| formula | system | method | remark | electron Schottky barrier height with polarization pointing away from the interface [eV] | φBn at the interface where P points from the film into the electrode [eV] | hole barrier height for polarization directed away from the interface [eV] | p-type SBH (polarization into the interface) [eV] |
|---|---|---|---|---|---|---|---|
| a shorted capacitor of tetragonal (P4mm) PbZr0.5Ti0.5O3 (001) between Co-ended CoAl(001) electrodes | 17 cation planes thick, ending in PbO, ordered alloy, CsCl-type CoAl strained to fit the film, abrupt single-domain model | HSE06 band edges on the r2SCAN+rVV10 line-up | this method missed its lab check; sensitive to spin | 1.48 | 0.77 | 2.05 | 2.77 |